Computed values

Compound  Case  Theory  Remark  Integrated spin density in charge state +2 [μB]
V_O with 2 added H near the a-SiO2/a-InGaZnO4 interface  5.6 Å into the a-SiO2 from interface 2  DFT-HSE06  one site in one model  0.00